Simulation summary

According to rVV10, a neutral S vacancy in Ga2SeS (R-3m) (32-atom cell, from the pure elements) has a defect formation enthalpy ΔHf of 3.13 eV.